DFT results

BaKBO3 [#12] / r2SCAN meta-GGA / ⟨d⟩ from the K site to its 6 NNs: 2.648 angstrom